crystal	space group	functional	volume [Å³/atom]
La2NiZnC	P4/mmm	DFT (PBEsol)	20.4
Al$_{2}$LaPt$_{5}$	I4/mmm	PET-OMat-S (machine-learned potential)	16.9